{"compound": "Si (silicon)", "system": "cadmium on a lattice site, charge 0, spin 1, about C3v symmetry, nucleus: Si with 3 Si at 2.31 to 2.34 Å and 1 Cd at 2.57 Å, with the most spin, mean of 3 alike", "method": "PBEsol on HSE06 geometries", "remark": "the ground state is unsure; the isotropic part lacks core polarization", "Fermi-contact hyperfine coupling a for silicon-29 [MHz]": -26.9, "anisotropic ²⁹Si hyperfine constant b (A∥ = a + 2b) [MHz]": -12.2}